First-principles data

formula  space group  system  method  remark  result
am-InGaZnO<sub>4</sub> with a surface OH concentration of 6.9 per nm²  -  surface O atom (bonded to 2 Ga and In, and to In of the adsorbate; 2.7 Å below the adsorbate-free surface's top heavy atom) beside the adsorbed product of the step O-InCl2* + H2O → O-InCl(OH)* + HCl (earlier: InCl3 monomer binds at O-H and loses Cl as HCl), coverage 0.86 × 10¹⁴ cm⁻²  r²SCAN+rVV10  one small patch, and a learned potential made the glass; the surface is metastable, as it has a lower form; the product may have lower forms  shortest bond length O-Ga 1.91 Å; longest bond length O-Ga 1.95 Å; bond length O-In 2.14 Å; bond length O-In (to the adsorbate) 2.28 Å
RuCl₂(CO)₃ adsorbate on the aluminum-terminated (100) face of RuAl already covered by 14.9 additional aluminum atoms per square nanometer  -  1.07 nm² cell  rev-vdW-DF2  this method missed its lab check on clean surfaces; it may split as it lands; the layer is metastable  adsorption energy (negative if bound) -4.42 eV
clean β-Si<sub>3</sub>N<sub>4</sub>(0001) slab  -  C atom (bonded to 3 H and C; C-C 1.52 Å) of intact adsorbed Ru(EtCp)2, coverage 0.67 × 10¹⁴ cm⁻²  HSE06 ΔSCF on r²SCAN+rVV10 geometries  its lab check passed, but had no case like this; the surface is metastable, as it has a lower form; partly dissociated, with a bond stretched by over 18%  core-level C 1s binding energy (from the vacuum level of the adsorbate-free surface, calibrated to one measured line) 291.57 eV
bare Mo(110)  -  band of the bend of CH bonded to two C and Mo (the 5th highest in wavenumber of 6 such; one mode per cell) at the reacting site after the step aniline → NHPh* + H* (aniline dissociates at a bond to H), 1.1 nm² cell  PBEsol  such values missed their lab check in r2SCAN+rVV10; the product may have lower forms  harmonic wavenumber 787 cm-1
wurtzite GaN  P63mc  B on Ga's site next to Fe on Ga's site, net spin 5 μB at charge 0 and 4 μB at charge -1  r2SCAN  such values missed their lab check  emission width at 0 K (hole capture at charge -1) 0.42 eV
surface reaction SiF<sub>4</sub>(ad) → SiF<sub>3</sub>(ad) + F(ad) on the Si termination of tetragonal WSi<sub>2</sub>(112) in the presence of preadsorbed Si (14.5 atoms per nm²)  -  1.24 nm² surface supercell  RPBE//rev-vdW-DF2  the barrier may be far too high, as the path may not begin at the reactant's lowest pose; the search may have missed a lower arrangement of the layer; DFT didn't follow the whole path  energy of the transition state relative to the gas-phase reactant 1.12 eV; energy of the transition state less that on the clean surface, both relative to the gas -0.27 eV
C on O's site with added H near the interface of amorphous SiO<sub>2</sub> on amorphous InGaZnO<sub>4</sub> (model 2)  -  depth in a-InGaZnO<sub>4</sub> = 6.6 Å, relative to interface 1  r2SCAN  one site in one model; a metastable level in HSE06; the glass itself may hold the carrier; the passivant doesn't stay bonded at the defect; the defect moves or rebonds away from this site; a nearby site is lower; a lower state of another sort isn't counted; includes a wider rearrangement of the stack; an unsure charge correction; its depth differs with its charge; the same calculation in HSE06 missed its lab check  transition level above valence band of amorphous InGaZnO4 (+5/+4) 0.87 eV
SiC  P63mc  Ge on Si's site at the C core of the basal 90° Shockley partial, 4H polytype, Burgers vector 1/3⟨1-100⟩, line along ⟨11-20⟩, glide plane (0001), core structure: glide set, with the double-period reconstruction, one defect per 12.3 Å of line  r2SCAN  -  distance from Ge to its nearest atom (at the core, charge 0) 1.96 Å; Löwdin charge of Ge (at the core, charge 0) 0.88 e; distance of its best site from the core's centre (charge 0) 3.6 Å; excess Voronoi volume of its best site in the clean core (charge 0) 6.5 %
AlP (F-43m) with Cd on 3.12% of the Al sites (7.6×10²⁰ cm⁻³)  -  periodic array of neutral dopants, at the undoped r2SCAN lattice, no spin-orbit coupling  r2SCAN  not checked against measurements; one dopant per cell can't show mixed charge states  number of free holes per dopant 1
non-crystalline Ga-Zn oxide of metal composition Ga:Zn = 5:1  -  Ga atom (bonded to 4 O; 3.51 Å from the defect) at an O vacancy (charge +2; the missing O was bonded to 2 Ga and 2 Zn; nearest metals Ga at 2.2 Å, Ga at 2.4 Å, Zn at 2.5 Å, Zn at 2.8 Å and Ga at 3.4 Å)  r2SCAN  such values missed their lab check; a learned potential made the glass  quadrupole coupling C_Q of ⁷¹Ga 26.0 MHz; field-gradient asymmetry η 0.22
β-ZrF<sub>4</sub>(100) with one added ZrF<sub>4</sub> unit  -  ligand transfer F* + Zn(C2H5)2 → C2H5* + ZnF(C2H5), which hands C2H5 to the added Zr atom (originally bonded to 6 F), surface unit cell of 1.54 nm²  HSE06-D3(BJ)//r²SCAN+rVV10  r2SCAN+rVV10 missed its lab check on barriers; a lower path may exist; the product has a lower form  overall barrier (largest rise from any state to a later one, desorption included) 2.33 eV
gas-phase dissociative ionization e⁻ + MgCp(tBu) → MgCp⁺ + tBu + 2 e⁻  -  -  r²SCAN-D4//ωB97X-D3(BJ)  not checked against measurements  thermochemical threshold energy at 0 K 8.37 eV